{"compound": "uncharged aqueous species [Ce(C2H4NO2)2(OH)(H2O)3]", "system": "dodecahedral, doublet, ligand bound by 2 amine N and 2 carboxyl O; ligand, in any protonation state: glycinate", "method": "ωB97M-V/SMD//B3LYP-D4 with 12 explicit outer waters", "combined IAO charge of all outer-sphere H2O molecules [e]": -0.20}
{"compound": "[Cu(C10H8N2)(H2O)4]2+ (solvent: water)", "system": "octahedral, doublet, ligand bound by 2 ring N; ligand, in any protonation state: 2,2′-bipyridine", "method": "ωB97M-V/SMD//B3LYP-D4 with 12 explicit outer waters", "combined IAO charge of all outer-sphere H2O molecules [e]": 0.36}
{"compound": "[Sc(NH2O)(H2O)5]2+ (solvent: water)", "system": "pentagonal bipyramidal, singlet, ligand bound by 1 O on N and 1 amine N; ligand, in any protonation state: hydroxylamine", "method": "ωB97M-V/SMD//B3LYP-D4 with 12 explicit outer waters", "combined IAO charge of all outer-sphere H2O molecules [e]": 0.61}
{"compound": "[Ca(C6H4O2)(OH)(H2O)4]⁻ in aqueous solution", "system": "capped octahedral, singlet, ligand bound by 2 phenolic O; ligand, in any protonation state: catecholate", "method": "ωB97M-V/SMD//B3LYP-D4 with 12 explicit outer waters", "combined IAO charge of all outer-sphere H2O molecules [e]": -0.33}
{"compound": "[Y(H3SiO4)(OH)(H2O)6]+ (solvent: water)", "system": "square antiprismatic, singlet, ligand bound by 1 O, protonated at O ×3; ligand, in any protonation state: silicate", "method": "ωB97M-V/SMD//B3LYP-D4 with 12 explicit outer waters", "combined IAO charge of all outer-sphere H2O molecules [e]": 0.28}
{"compound": "[Pd(C2H6NO)(H2O)2]+ (solvent: water)", "system": "square planar, singlet, ligand bound by 1 alcohol O and 1 amine N; ligand, in any protonation state: ethanolamine", "method": "ωB97M-V/SMD//B3LYP-D4 with 12 explicit outer waters", "combined IAO charge of all outer-sphere H2O molecules [e]": 0.18}